α-GaN, pair made of Be substituting for Ga and Mn substituting for Ga (Be_Ga–Mn_Ga), charge +1, spin 1, about Cs symmetry, nucleus: Ga with 4 N at 1.92 to 2.04 Å, 3.19 Å from the atom with the most spin, mean of 2 alike | DD-PBE0 on HSE06 geometries (remark: the isotropic part lacks core polarization) | ⁶⁹Ga isotropic hyperfine coupling 28.1 MHz | axial hyperfine coupling constant b of ⁶⁹Ga (with A∥ = a + 2b) 2.44 MHz